{"compound": "clean amorphous InGaZnO4 surface", "system": "reaction H2 → H* + H* (dissociative adsorption), 1.16 nm² cell", "method": "r2SCAN+rVV10", "remark": "a product with both H on O may be much lower; one patch of a glass that a learned potential made; charges from the smooth valence density", "total Bader charge of the atoms that came from the gas (with the products adsorbed) [e]": 0.30}
{"compound": "amorphous SiO2 surface with 4.1 fluorine atoms per square nanometer", "system": "etch step (*O)2SiF2 + CF4(g) → (*O)SiF3 + *OCF3 (CF4 breaking the Si-O back bond), at the Si that starts bonded to F at 1.56, F at 1.58, O at 1.60 and O at 1.61 Å, whose 1.61 Å bond breaks, 1.45 nm² cell", "method": "r2SCAN+rVV10", "remark": "one patch of a glass that a learned potential made; one site of one small amorphous model; the surface is metastable, as it has a lower form; charges from the smooth valence density", "Σq_Bader (gas-derived atoms, TS) [e]": -0.05, "total Bader charge of the gas-derived atoms in the adsorbed product state [e]": -0.27}
{"compound": "(0001) surface of β-Si3N4 terminated by NH2 (6.0 nm⁻²) and NH (6.0 nm⁻²)", "system": "etch step (*N)2(*NH)SiF + PF5(g) → (*N)2SiF2···*NH(PF4) (PF5 adding across the Si-N back bond (to *NH)), 1.50 nm² cell", "method": "r2SCAN+rVV10", "remark": "other bonds change too; the saddle covers only a later part of the step; charges from the smooth valence density", "Σq_Bader (gas-derived atoms, TS) [e]": -0.32}
{"compound": "amorphous Al2O3 with 7.2 F per nm²", "system": "etch step HCl(g) → Cl (on 1 Al) + H (on 1 O) (HCl splitting its H-Cl bond, starting over Al and O), 1.11 nm² cell", "method": "r2SCAN+rVV10", "remark": "a surface atom is also pulled from its site; one patch of a glass that a learned potential made; the product has a lower form; the surface is metastable, as it has a lower form; charges from the smooth valence density", "total Bader charge of the gas-derived atoms in the adsorbed product state [e]": -0.13}